First-principles data

Within PET-OMat-S (machine-learned potential), the Mo_{Ti} defect in Ti-Nb-Cu compound TiNb2Cu (P4mm, No. 99) (1 in 8) is found to have a substitution energy E_sub of 0.3 eV.
Within DFT (PBEsol), the (101) surface plane of scheelite strontium tungstate (I41/a, No. 88) (14.8 Å film) is found to have an ionization energy of 5.8 eV.